Calculated properties

formula, space group, method, result
Ni9CuGa2, "P4/mmm, #123", r2SCAN, interband contribution to ε2 at 3 eV 8.9; interband contribution to ε2 at 5 eV 7.5
Ba3ScAl2O8, "C2/m, #12", r2SCAN, NN Al–O separation 1.76 Å; NN Sc–O separation 2.10 Å; NN Ba–O separation 2.56 Å
CaGaTaO5, "C2/c, #15", r2SCAN, per-atom electron population of the occupied Ga(4s) states 0.4; occupied Ga 4s band center relative to the valence band maximum -5.44 eV; per-atom electron population of the occupied Ga(4p) states 0.8; occupied Ga 4p band center relative to the valence band maximum -3.24 eV; per-atom electron population of the occupied Ta(5d) states 2.3; occupied Ta 5d band center relative to the valence band maximum -3.51 eV
Hf2AlGe4, P-4m2, r2SCAN, partial DOS of Hf 5d states at EF per eV and Hf atom 0.35; partial DOS of Al 3p states at EF per eV and Al atom 0.089; partial DOS of Ge 4s states at EF per eV and Ge atom 0.018; partial DOS of Ge 4p states at EF per eV and Ge atom 0.24
Sc6VBi2, "P-62m, #189", r2SCAN, ε′(633 nm) 3.2; ε2 at 633 nm 18
TmNi2Ge2, "I4/mmm, #139", r2SCAN, interband contribution to ε2 at 3 eV 10; interband contribution to ε2 at 5 eV 8.6
Ag4Au8Si, Pmm2, r2SCAN, average net Bader charge per Ag atom 0.26 e; average net Bader charge per Au atom -0.28 e; average net Bader charge per Si atom 1.20 e
Zr2ON2, "P1, #1", r2SCAN, hull distance 7 meV per atom; atomization energy per atom 7.16 eV atom⁻¹; crystal density 5.76 g/cc
PdSe2I6, "P-1, #2", r2SCAN+rVV10, average net Bader charge per Pd atom 0.20 e; average net Bader charge per Se atom 0.05 e; average net Bader charge per I atom -0.05 e
Sc7Fe2Te2, "Imm2, #44", r2SCAN, saturation magnetic polarisation Js 0.058 T; spin polarization at the Fermi level -10 %
Ni2InTe, "Pbcm, #57", r2SCAN, DOS at the Fermi level (SOC included) 0.60 per eV per atom
TlCoVS3, "P21/m, #11", r2SCAN, electric field gradient Vzz at V 3.54 ×10²¹ V/m²; (Vxx − Vyy)/Vzz at the V site 0.45; magnitude of the V quadrupole coupling constant 4.46 MHz; highest-frequency V NQR line 0.935 MHz
InSiS3, "C2/m, #12", r2SCAN+rVV10 shifted to the HSE06 gap, refractive index in the long-wavelength limit 2.58; electronic contribution to the dielectric constant 6.65; refractive index at a wavelength of 589 nm 2.79; Δn (long-wavelength limit) 0.094; optical anisotropy Δn (589 nm) 0.196; energy at which direct absorption first reaches 1 per micrometre 2.72 eV
Ti3O5, P1, r2SCAN+U, elastic stiffness C45 2.1 GPa; elastic stiffness C46 -3.2 GPa; elastic stiffness C56 -1.5 GPa
BaPaTaS6, P-31c, r2SCAN+rVV10, energy separation between the two highest valence bands 0.00 eV
Ba2TeBr2F, Ibam, r2SCAN+rVV10, net μ_spin (SOC) 0.16 μB per formula unit